{"formula": "TiNbSi", "sg": "Ima2", "xc": "PET-OMat-S (machine-learned potential)", "shear sound speed (polycrystalline) [km s⁻¹]": 3.907, "Debye temperature from elastic constants [K]": 513.1}
{"formula": "Mg2CuAs2O8", "sg": "P-1", "xc": "DFT-PBEsol", "largest atomic spin magnetic moment [μ_B]": 0.624}
{"formula": "YRu2GeC", "sg": "Cmcm", "case": "neutral C interstitial, 30-atom supercell, referenced to the pure elements", "xc": "DFT-HSE06", "remark": "doubtful: it includes the strain energy of another functional's geometry", "formation energy E_f [eV]": 1.50}
{"formula": "Ru4Co5Ir3", "sg": "C2", "xc": "r2SCAN+rVV10", "remark": "doubtful: it includes the strain energy of another functional's geometry", "mixing energy relative to RuCo2 and RuIr2 in the Immm structure [meV/atom]": -7.837}
{"formula": "Cs2GeSeTe", "sg": "P21/m", "xc": "DFT-r2SCAN", "electron effective mass [m_e]": 0.32}
{"formula": "La2Pd4Ga3Al", "sg": "P-4m2", "case": "neutral missing Pd atom (site 3 of 3), 30-atom simulation cell", "xc": "optB88-vdW", "DOS near E_F (about ±0.4 eV) [states/eV per atom]": 0.695}
{"formula": "Y6AlSb2", "sg": "P-62m", "case": "neutral Al-on-Sb antisite, 27-atom simulation cell", "xc": "DFT (LDA)", "DOS near E_F (about ±0.4 eV) [states/eV per atom]": 1.382}
{"formula": "VMn2As", "sg": "Fm-3m", "case": "substitutional Ge on the As site, 1-in-8 replacement", "xc": "DFT-PBEsol", "DOS near E_F (about ±0.4 eV) [states/eV per atom]": 0.574}